DFT results

Q: What does HSE06 on r2SCAN+rVV10 geometries give for a free-standing (001) film of 6 cation layers cut from polar orthorhombic (Pca21) HfO2 (polar axis c, with 1 HF taken up on each face per 26 Å² cell, faces named by its polarization as cut) (remark: not checked against measurements; the film left that phase as it relaxed, and what it became depends on the search; sensitive to the arrangement of H)?
A: The vacuum level step across the film (positive-polarization side minus negative-polarization side) is 1.11 eV.

Task: estimate the LDA on r2SCAN+rVV10 geometries result for a vacuum-separated ZrO2 (111) slab containing 2 cation planes and constructed from the non-centrosymmetric orthorhombic structure (space group Pca2_1) (polar axis: c, adsorbed H2O: 4 per face, cell area: 46 Å²) (remark: not checked against measurements; some molecules are loosely bound and turn easily; sensitive to the arrangement of H).
Answer: vacuum level step across the film (positive-polarization side minus negative-polarization side) -0.22 eV